{"compound": "NaMgAs", "space_group": "Pnma", "method": "a fit to the RPA's screening (on r2SCAN's bands)", "inverse range of the screening [Å⁻¹]": 1.11}
{"compound": "vacancy-ordered double perovskite Cs2TeBr6", "space_group": "Fm-3m", "method": "a fit to the RPA's screening (on r2SCAN's bands)", "inverse range of the screening [Å⁻¹]": 1.16}
{"compound": "LiPO3", "space_group": "C2221", "method": "a fit to the RPA's screening (on r2SCAN's bands)", "inverse range of the screening [Å⁻¹]": 1.41}
{"compound": "Mg3H(BH4)5", "space_group": "Cc", "method": "a fit to the RPA's screening (on r2SCAN's bands)", "inverse range of the screening [Å⁻¹]": 1.20}
{"compound": "RbCdSb", "space_group": "P63/mmc", "method": "a fit to the RPA's screening (on r2SCAN's bands)", "inverse range of the screening [Å⁻¹]": 1.07}
{"compound": "rock-salt SrSe", "method": "a fit to the RPA's screening (on r2SCAN's bands)", "inverse range of the screening [Å⁻¹]": 1.20}
{"compound": "zinc-blende BeTe", "method": "a fit to the RPA's screening (on r2SCAN's bands)", "inverse range of the screening [Å⁻¹]": 1.21}
{"compound": "LiAcTeF2", "space_group": "R3m", "method": "a fit to the RPA's screening (on r2SCAN's bands)", "inverse range of the screening [Å⁻¹]": 1.27}
{"compound": "K4MgH6", "space_group": "R-3c", "method": "a fit to the RPA's screening (on r2SCAN's bands)", "inverse range of the screening [Å⁻¹]": 1.17}
{"compound": "MgH(BH4)", "space_group": "P212121", "method": "a fit to the RPA's screening (on r2SCAN's bands)", "inverse range of the screening [Å⁻¹]": 1.11}
{"compound": "TlCaBr3", "space_group": "Pnma", "method": "a fit to the RPA's screening (on r2SCAN's bands)", "inverse range of the screening [Å⁻¹]": 1.18}
{"compound": "NaBeSb", "space_group": "P63/mmc", "method": "a fit to the RPA's screening (on r2SCAN's bands)", "inverse range of the screening [Å⁻¹]": 1.10}